First-principles data

DFT (PBEsol) gives K2AgAuS2 [P-6m2, hexagonal] (P-6m2-type order, 0% pairs of dissimilar atoms) a lattice constant a of 4.265 Å, a lattice constant c of 9.244 Å, a density of 5.100 g/cm³ and a mean distance to the nearest neighbour of 2.764 Å.

DFT (r2SCAN) gives Rb2MnBr4 [Fmmm, orthorhombic] a lattice constant a of 7.536 Å, a lattice constant b of 7.543 Å, a lattice constant c of 16.99 Å, a density of 3.751 g/cm³, a mean distance to the nearest neighbour of 2.888 Å and a shortest distance from Br to its first shell of neighbours of 2.666 Å.

hybrid DFT (HSE06) predicts that Li2BeSnSe4 [I-4, tetragonal] (at 0.5 gigapascals) has a lattice constant a of 5.815 Å, a lattice constant c of 10.71 Å, a density of 4.196 g/cm³, a mean distance to the nearest neighbour of 2.347 Å, a shortest distance from Sn to its first shell of neighbours of 2.535 Å and a longest distance from Sn to its first shell of neighbours of 2.535 Å.

DFT (r2SCAN) gives MgBi2O6 [P-421m, tetragonal] a lattice constant a of 4.901 Å, a lattice constant c of 9.820 Å, a density of 7.578 g/cm³ and a mean distance to the nearest neighbour of 2.060 Å.